Computed values

Formula & Case & Functional & Remark & Result \\
\hline
W substituting for Cu at the Σ5 (310)[001] symmetric tilt grain boundary in θ-CuAl2 & one solute atom per 0.91 nm² & RPBE & not checked against measurements; the solute relaxes over 1 Å off that site & segregation energy from a substitutional site in bulk CuAl2 (negative if bound) (most stable site) -0.19 eV \\
Cl substituting for Al at the coincidence interface of Al-terminated θ-CuAl2(001) with O-terminated α-quartz SiO2(0001) & substituting for Al on the interface plane, one solute atom per 1.08 nm², matched at 3:5 surface cells, rotated by 15°, SiO2 strained by 3.5% and -0.4% & r2SCAN & not checked against measurements; an idealized interface, with no sites tried inside the SiO2; the partner has distorted; the solute relaxes over 1 Å off that site & segregation energy from a substitutional site in bulk CuAl2 (negative if bound) -2.35 eV \\
Si substituting for Al at the coincidence interface of Al-terminated θ-CuAl2(001) with TiN(001) & one solute atom per 0.72 nm², matched at 1:4 surface cells, rotated by 0°, TiN strained by 0.3% and 0.3% & PBEsol & not checked against measurements; an idealized interface, with no sites tried inside the TiN; the solute relaxes over 1 Å off that site & segregation energy from a substitutional site in bulk CuAl2 (negative if bound) (most stable site) 0.21 eV \\
Cu substituting for Al at the coincidence interface of Al-terminated θ-CuAl2(001) with Ti(0001) & substituting for Al 0.8 Å from the interface plane, one antisite atom per 1.08 nm², matched at 3:15 surface cells, rotated by 15°, Ti strained by 0.1% and -3.6% & r2SCAN & not checked against measurements; an idealized interface, with no sites tried inside the Ti; the partner has distorted; may not be fully relaxed; the host has moments that may be an artifact; the interface was relaxed in a higher electronic state & segregation energy from a substitutional site in bulk CuAl2 (negative if bound) -0.32 eV \\
Cl substituting for Al at the metastable form of the coincidence interface of Al-terminated θ-CuAl2(001) with Ta-terminated WC-type TaN(0001) & one solute atom per 1.08 nm², matched at 3:15 surface cells, rotated by 15°, TaN strained by 0.1% and -3.7% & PBEsol & not checked against measurements; an idealized interface, with no sites tried inside the TaN; the clean interface may be only metastable & segregation energy from a substitutional site in bulk CuAl2 (negative if bound) (most stable site) -0.87 eV \\